First-principles data

Formula	System	Functional	Mean separation of the defect's phosphorus atom from 3 neighbouring phosphorus atoms in a cell of 64 lattice sites sampled at one k-point [Å]	net μ_spin [μB]
zinc blende indium(III) phosphide	P_In-Sn_In complex, q = +1, point group Cs	r2SCAN	2.257	0